Computed values

| crystal | system | functional | remark | infrared intensity (per cell, summed over both in-plane directions) [km/mol] |
|---|---|---|---|---|
| α-cristobalite SiO2(101) with 4.9 single silanols per nm² | band of the O-H stretch of hydrogen-bonded OH bonded to Si (2 modes per cell) at the reacting site before the step B-O-H* + HfCl4 → B-O-HfCl3* + HCl (earlier: BCl3 binds at O-H and loses Cl as HCl, then H2O replaces the grafted group's Cl with OH, releasing HCl (twice)), 1.6 nm² cell | PBEsol | not checked against measurements; rough, from few k-points | 2000 |